Calculated properties

compound & symmetry & system & method & remark & result \\
\hline
gas-phase dissociative electron attachment e⁻ + HfCl4(NCMe) → HfCl4⁻ + MeCN & - & NCMe: acetonitrile & PBE0-D3(BJ)//ωB97X-D3(BJ) & not checked against measurements & 0 K thermochemical limit for the reaction -0.40 eV \\
amorphous InGaZnO4 (cooled at 3 K/ps) & - & O atom (bonded to 1 In and 3 Zn; 2.98 Å from the defect) at an O vacancy (charge 0; the missing O was bonded to 1 In, 1 Ga and 1 Zn; nearest metals In at 1.7 Å, Zn at 2.0 Å, Ga at 2.1 Å, Zn at 2.8 Å and Ga at 3.1 Å) & LAK on r²SCAN geometries & such values missed their lab check; a learned potential made the glass; it may ionize in a larger cell & oxygen-17 quadrupolar coupling C_Q -3.38 MHz \\
non-crystalline In–Ga–Zn oxide with [In]:[Ga]:[Zn] = 5:1:6 & - & O atom (bonded to 2 In and 2 Zn at 1.98 to 2.38 Å), quenched structure 1, no defects & r²SCAN with semicore states & such values missed their lab check; a learned potential made the glass; the sign means little, as η is near 1 & oxygen-17 quadrupolar coupling C_Q 4.41 MHz \\
gas-phase reaction BCl3(AsH3) → BCl3 + AsH3 & - & - & ωB97M-V//PBE0-D3(BJ) & this method missed its lab check & DH_298 (bond dissociation enthalpy) -7.2 kJ/mol; ΔGr at 298 K and 1 bar -50 kJ/mol; ΔGr at 500 K and 1 bar -79 kJ/mol; ΔGr at 700 K and 1 bar -107 kJ/mol \\
transfer of CH2CHCH2 from adsorbed Ru(CH2CHCH2) to the Ru(0001) surface, leaving a Ru adatom & - & - & optB88-vdW//rev-vdW-DF2 & this method puts whole depositions too far uphill & reaction energy with each species adsorbed separately 0.10 eV \\
amorphous In-Ga-Zn oxide (In:Ga:Zn = 2:1:1) & - & O atom (bonded to 1 In, 1 Ga and 1 Zn at 1.84 to 2.12 Å) (the higher in coupling of 2 such), defect-free, quenched sample 5 & HSE06 on r²SCAN geometries & such values missed their lab check; a learned potential made the glass & oxygen-17 quadrupolar coupling C_Q 5.90 MHz \\
m-ZrO2 & - & O_i defect, charge +1, spin 1/2, about C1 symmetry, nucleus: Zr with 8 O at 2.05 to 2.79 Å, 2.79 Å from the atom with the most spin & PBEsol on HSE06 geometries & this charge is never the stable one; the isotropic part is numerically unsure by about 3 MHz; the isotropic part lacks core polarization & isotropic hyperfine parameter a for zirconium-91 -4.64 MHz \\
h-BN & #194 & Pd_B defect & DD-RSH-CAM & less sure for a partly filled d or f shell & transition level ε(3-/2-) measured from the VBM 5.94 eV; transition level ε(3-/2-) measured down from the CBM 0.79 eV \\
WCl5 at the mono-H-terminated Si(111) surface, one H per topmost Si & - & associative (non-dissociative) adsorption at 0.87 nm⁻² & ωB97M-V//r²SCAN+rVV10 & not checked against measurements & adsorption energy, defined as E(adsorbate/surface) − E(surface) − E(free adsorbate) -0.45 eV \\
bare cubic TaN(100), distorted & - & Si atom (in SiH2; bonded to 2 H, and to N and 2 Ta of the surface) of reacted trisilylamine (split into SiH2 (on N and Ta), 3 × H (on Ta) and H4NSi2 (on N and Ta)), coverage 0.65 per nm² & r²SCAN+rVV10 & the thin slab distorts; the surface is metastable, as it has a lower form; other products may be lower & Si-H bond length (min) 1.49 Å; max. Si-H bond distance 1.71 Å; Si–N(surf) bond length 1.77 Å; shortest adsorbate–surface Si–Ta distance 2.61 Å; length of the longest bond from silicon to surface tantalum 2.68 Å; height relative to the topmost heavy atom of the surface before adsorption 1.3 Å \\
gaseous Ru(MeCp)2 & - & name: bis(methylcyclopentadienyl)ruthenium & ωB97M-V without VV10//ωB97X-D3(BJ) & - & dipole moment 0.50 D; isotropic static electronic polarizability 23.1 Å3 \\
cleavage of hydrogen from surface-bound SiHCl3, with SiCl3 and H both staying adsorbed, on tetragonal WSi2(112) terminated by silicon & - & - & harmonic transition-state theory on r²SCAN+rVV10//rev-vdW-DF2 & the same calculation in rev-vdW-DF2 missed its lab check on barriers & log10 of the forward rate constant in s⁻¹ at 200 °C 7.0; log10 of the forward rate constant in s⁻¹ at 300 °C 7.8; log10 of the forward rate constant in s⁻¹ at 400 °C 8.5; log10(k_rev/s⁻¹) at 300 °C, per site at unit coverages -4.6; log10 of the reactive sticking probability at 300 °C -4.8 \\
Si dangling bond (backed by three C) with added H near the interface of nitrided SiO2 on the polar faces of 4H-SiC & - & 0.7 Å into the 4H-SiC from interface 1, the Si face, (0001), of 4H-SiC against nitrided SiO2 & DFT-r2SCAN & one site in one model; a lower structure may be missing; the same calculation in HSE06 missed its lab check & detachment energy of hydrogen as a free atom, with the charge state staying at 0 3.89 eV; binding energy with respect to free atomic hydrogen (positive when bound) for EF at the valence band edge of 4H-SiC 2.82 eV; Eb vs. free H atom (EF = Ev + Eg/2 in 4H-SiC, > 0 if bound) 3.89 eV; energy released on binding a free H atom with the Fermi level at the bottom of the 4H-SiC conduction band 3.73 eV \\
protonolysis reaction MoOCl4(g) + H2O2(g) → MoO(OOH)Cl3(g) + HCl(g) & - & - & transition-state theory with Eckart tunneling on r²SCAN-D4//ωB97X-D3(BJ) & the same calculation in ωB97M-V missed its lab check on rates & common logarithm of the high-pressure limiting rate coefficient in cm³ molecule⁻¹ s⁻¹ at 100 °C -15.3; common logarithm of the high-pressure limiting rate coefficient in cm³ molecule⁻¹ s⁻¹ at 200 °C -15.0; common logarithm of the high-pressure limiting rate coefficient in cm³ molecule⁻¹ s⁻¹ at 300 °C -14.8; common logarithm of the high-pressure limiting rate coefficient in cm³ molecule⁻¹ s⁻¹ at 400 °C -14.7 \\
the reaction SiI2CH3* → CH3* + SiI2* on Si-terminated NbSi2(10-12) & - & - & optB88-vdW//rev-vdW-DF2 & the same calculation in rev-vdW-DF2 missed its lab check & barrier height from the adsorbed reactant to the transition state 1.17 eV \\
La-doped wurtzite AlN with La on 25% of cation sites, filling adjacent (0001) planes one after another & - & unstrained Al36La12N48 supercell & DFT-HSE06 & this method missed its lab check & computed bandgap (counting any defect levels) 2.15 eV \\
the reaction Ta(CO)* → Ta* + CO* on Si-terminated TaSi2(10-12) & - & - & rev-vdW-DF2 & this method missed its lab check; the surface itself rearranges & barrier height from the adsorbed reactant to the transition state 1.26 eV \\
W-doped polar orthorhombic (Pca2_1) HfO2 with W on 12.5% of the cation sites and compensating vacancies on 6.25% of the cation sites & - & relaxed lattice parameters and positions (zero stress), one Hf26W4O64 SQS, no configurational averaging & DFT-PBEsol & not checked against measurements & mean electronic dielectric constant 5.25 \\
RuAl & #221 & biaxial tension, εxx = εyy, σzz = 0, z ⊥ (110) & DFT-r2SCAN & run without spin, though a magnetic state lies lower at the highest stress & dilatation (V − V0)/V0 at ε_biaxial = 0.8% 1.0 %; dilatation (V − V0)/V0 at ε_biaxial = 2% 2.6 %; dilatation (V − V0)/V0 at ε_biaxial = 4% 5.2 %; dilatation (V − V0)/V0 at ε_biaxial = 6% 7.7 % \\
CaF2(111) & - & reaction Ca* + F* + Hacac(g) → Ca(acac)* + HF(g) at a top Ca atom (originally bonded to 7 F), 1.52 nm² cell & rev-vdW-DF2//r²SCAN+rVV10 & not checked against measurements & ΔE of ligand uptake 0.57 eV \\
Pca2₁ HfO2 with 3.12% Ca on cation sites, compensated by vacancies on 1.56% of O sites & - & (111) film, in-plane biaxial strain 0%, a single quasi-random Hf31CaO63 configuration, best (lowest) unconstrained path found for reversing P in 32 f.u. & DFT-r2SCAN & not checked against measurements & polarisation switching barrier 52.5 meV per formula unit \\
single Na atom on freestanding h-BN monolayer with a 21.8° tilt grain boundary of pentagon-heptagon (5-7) pairs containing N-N bonds & - & - & RPBE on r²SCAN+rVV10 geometries & not checked against measurements & permeation barrier through the sheet from the upper side, relative to the adsorption site where the atom lands 5.13 eV; out-of-plane diffusion barrier across the sheet from the bottom side, from the landing site 5.11 eV \\
LiTaO3 & #161 & LiNbO3-type structure, in hydrostatic tension & DFT-r2SCAN & - & elastic strain energy per atom at an average linear strain of 6% 93.9 meV atom⁻¹; elastic strain energy per atom at an average linear strain of 8% 140.2 meV atom⁻¹ \\
gaseous InCl(OMe) & - & name: chloro(methoxo)indium & ωB97X-D3(BJ) & - & distance between In and Cl 2.343 Å; distance between In and O 1.997 Å; θ_Cl-In-O 114 deg \\
bare C54-TiSi2(001) slab & - & reaction HfCp2Me2 → C12H15Hf* + H* (by C-H scission; HfCp2Me2 = bis(cyclopentadienyl)dimethylhafnium), surface cell area 1.57 nm² & rev-vdW-DF2//r²SCAN+rVV10 & r2SCAN+rVV10 missed its lab check on barriers; a lower, reacted state exists; the slab has a lower form & activation barrier relative to the adsorbed state 0.56 eV \\
one Ni adatom on freestanding monolayer h-BN with a single V_B, in-plane lattice expanded by 2% biaxially & - & - & RPBE on r²SCAN+rVV10 geometries & not checked against measurements; leaving the opening costs more & penetration barrier through the sheet from the landing site 0.83 eV \\
dissociation of an isolated InHBr2 molecule into InHBr and Br⁻ upon capture of a free electron & - & - & ωB97M-V//ωB97X-D3(BJ) & not checked against measurements & 0 K thermochemical limit for the reaction 0.13 eV \\
alpha-cristobalite SiO2(101) with 4.9 surface hydroxyls per nm² present as single silanols & - & reaction O-H* + MoOCl4 → O-MoCl4(OH)*, surface cell area 1.63 nm² & r²SCAN+rVV10 & - & H–O bond length of the newly formed bond in the product 1.01 Å; Mo–O bond length of the newly formed bond in the product 1.87 Å \\
electron-induced dipolar dissociation of gaseous TiOCl into Cl⁻ and TiO⁺ & - & - & ωB97M-V//ωB97X-D3(BJ) & not checked against measurements & 0 K thermochemical limit for the reaction 7.89 eV \\
zinc-blende GaP & #216 & S_P defect, +1 charge state, 1 × 10²⁰ defects per cm³, at 300 K within the relaxation time approximation, excluding scattering by free carriers & r²SCAN + T-matrix and Boltzmann transport & this method missed its lab check on dopants that give free carriers; the defect's scattering is probably a little low & frequency at which the cumulative κL reaches 50% of its total 1.9 THz; phonon mean free path at 50% cumulative thermal conductivity 770 nm \\
GaAs(100)-(2×2), ending in As dimers with one H each & - & band of the bend of AsH bonded to As and two Ga (the higher in wavenumber of 2 such; 4 modes per cell), 1.3 nm² cell & DFT-PBEsol & not checked against measurements & out-of-plane IR intensity per cell 0.2 km/mol \\
β-Si3N4(0001) with 6.0 NH2 and 6.0 NH per nm² & - & band of the rock of CH3 bonded to C (the higher in wavenumber of 2 such; 2 modes per cell) at the reacting site after the step N-H* + Hf(MeCp)2Me(OMe) → N-Hf(MeCp)2(OMe)* + CH4, 1.5 nm² cell & DFT-PBEsol & such values missed their lab check in r2SCAN+rVV10; the product may have lower forms & harmonic band position averaged over modes with intensities as weights 995 cm^-1 \\